Computed values

r2SCAN + Boltzmann transport with electron-phonon scattering predicts that AuHf (space group P4/nmm, #129) (remark: this method missed its lab check on Hall coefficients for a constant mean free path) has an ordinary Hall effect (OHE) coefficient in a weak a-axis magnetic field at 295 K (negative for electrons) of 0.078 ×10⁻¹⁰ m³/C, an ordinary weak-field Hall coefficient at 295 K with the field along the c axis (negative for electron-like carriers) of 1.54 ×10⁻¹⁰ m³/C, an ordinary Hall coefficient R0 in the weak-field limit at 295 K, averaged over directions (negative for electron-like carriers) of 0.564 ×10⁻¹⁰ m³/C and a 295 K Hall mobility calculated from directional means (phonon scattering only) of 3.6 cm2/V·s.

LAK + Boltzmann transport with a constant relaxation time predicts that Ge₃Y (space group Cmcm, #63) (r2SCAN structure, axes c < a < b) (remark: the same calculation in r2SCAN missed its lab check on Hall coefficients for a constant mean free path; so anisotropic that a polycrystal's value can lie far from the mean) has an ordinary Hall effect (OHE) coefficient in a weak a-axis magnetic field at 295 K (negative for electrons) of -1.82 ×10⁻¹⁰ m³/C, a low-field ordinary Hall constant at 295 K for a field applied along the b direction (positive if hole-like) of 0.653 ×10⁻¹⁰ m³/C, an ordinary weak-field Hall coefficient at 295 K with the field along the c axis (negative for electron-like carriers) of 1.46 ×10⁻¹⁰ m³/C and an ordinary Hall coefficient R0 in the weak-field limit at 295 K, averaged over directions (negative for electron-like carriers) of 0.099 ×10⁻¹⁰ m³/C.